Calculated properties

At the r2SCAN+rVV10 level, tetragonal KHgF (P4/nmm) shows a m* of holes parallel to the (001) plane of 0.20 m₀.
At the r2SCAN+rVV10 level, monoclinic CsPbNbS4 (P2_1/m) shows a hole effective mass along the b axis of 1.0 m₀, a hole eff. mass (8° from a) of 1.1 m₀ and a m_h* (8° from c*) of 2.5 m₀.